Calculated properties

When Zr on Y's site next to a vacancy of Y in cubic Y2O3 [Ia-3] (charge -1, spin 1/2, on the Y site with 6 O at a mean 2.28 Å and the Y site with 6 O at a mean 2.28 Å, about C1 symmetry, nucleus: Y with 6 O at 2.20 to 2.37 Å, 2.28 Å from the atom with the most spin) is calculated with DFT-HSE06 (remark: this charge is never the stable one; the isotropic part lacks core polarization), the isotropic hyperfine constant a of yttrium-89 is 7.61 MHz and the A$_{dip}$(⁸⁹Y) (A∥ = A$_{iso}$ + 2A_dip) is -0.16 MHz.